| crystal | symmetry | system | theory | result |
|---|---|---|---|---|
| YScO4 | Cm, monoclinic | +0.5% isotropic strain within the (001) plane | SevenNet-0 (machine-learned potential) | total energy per atom referenced to zero strain 0.374 meV atom⁻¹; mean in-plane stress σ∥ (positive = tensile) 0.986 GPa |
| Ba2AuN | Cmcm, orthorhombic | +1% isotropic strain within the (001) plane | r²SCAN | total energy per atom referenced to zero strain 0.988 meV atom⁻¹; mean in-plane stress σ∥ (positive = tensile) 0.689 GPa |
| InGa3Al2N6 | R3 | -2% biaxial strain in the (11-20) plane | PET-OMat-S (machine-learned potential) | total energy per atom referenced to zero strain 10.35 meV atom⁻¹; mean in-plane stress σ∥ (positive = tensile) -7.048 GPa |
| RhAg3Cu4 | P2/m | +2.4% biaxial strain in the (001) plane | PET-OMAD-S (machine-learned potential) | total energy per atom referenced to zero strain 11.85 meV atom⁻¹; mean in-plane stress σ∥ (positive = tensile) 5.422 GPa |
| ordered SrAuP0.5As0.5 | P-6m2, hexagonal | +1.2% [11-20] uniaxial strain | PBEsol+D3 | total energy per atom referenced to zero strain 1.325 meV atom⁻¹; uniaxial stress σ (positive in tension) 1.529 GPa |
| Ag9Cu | P4/m, tetragonal | (100)-plane biaxial strain: +3%, cell clamped out of plane | PET-OMAD-S (machine-learned potential) | total energy per atom referenced to zero strain 20.77 meV atom⁻¹; mean in-plane stress σ∥ (positive = tensile) 6.304 GPa |
| ordered Cs2Zn0.5Cd0.5SbH | Pm, monoclinic | +0.5% [001] uniaxial strain | PBEsol | total energy per atom referenced to zero strain 0.017 meV atom⁻¹; uniaxial stress σ (positive in tension) 0.058 GPa |
| Zr4Ti4CuAg3 | Cm | +1.5% biaxial strain in the (010) plane | PET-OMat-S (machine-learned potential) | total energy per atom referenced to zero strain 3.029 meV atom⁻¹; mean in-plane stress σ∥ (positive = tensile) 1.639 GPa |
| 4H-Ag | - | [1-100]–[11-20] shear strain: +4.5% | PET-OMat-S (machine-learned potential) | total energy per atom referenced to zero strain 2.516 meV atom⁻¹; σ_shear 0.957 GPa |
| stannite-type Cu2ZnSiTe4 | - | +3% uniaxial deformation along [110], cell otherwise fixed | PBEsol | total energy per atom referenced to zero strain 5.977 meV atom⁻¹; uniaxial stress σ (positive in tension) 2.723 GPa |
| Mg2Hg4SSe5 | P3m1 | -1% biaxial strain in the (0001) plane | PBEsol | total energy per atom referenced to zero strain 1.441 meV atom⁻¹; mean in-plane stress σ∥ (positive = tensile) -0.823 GPa |
| TiAu2 | I4/mmm, tetragonal | +0.75% isotropic strain within the (110) plane | MACE-MPA-0 (machine-learned potential) | total energy per atom referenced to zero strain 2.230 meV atom⁻¹; mean in-plane stress σ∥ (positive = tensile) 2.720 GPa |
| BiNbO4 | C2/c, monoclinic | -0.75% isotropic strain within the (010) plane | r²SCAN | total energy per atom referenced to zero strain 1.545 meV atom⁻¹; mean in-plane stress σ∥ (positive = tensile) -2.280 GPa |
| hexagonal La2O3 | P-3m1 | -1% biaxial strain in the (11-20) plane | PET-OMat-S (machine-learned potential) | total energy per atom referenced to zero strain 1.422 meV atom⁻¹; mean in-plane stress σ∥ (positive = tensile) -1.405 GPa |
| Y2Ni4AlSi3 | P-4m2 | +0.8% biaxial strain in the (001) plane | PET-OMat-S (machine-learned potential) | total energy per atom referenced to zero strain 0.883 meV atom⁻¹; mean in-plane stress σ∥ (positive = tensile) 1.156 GPa |
| ordered Ga0.5Al0.5P0.5As0.5 | Pmm2, orthorhombic | -1% isotropic strain within the (001) plane | MS2 | total energy per atom referenced to zero strain 1.827 meV atom⁻¹; mean in-plane stress σ∥ (positive = tensile) -1.364 GPa |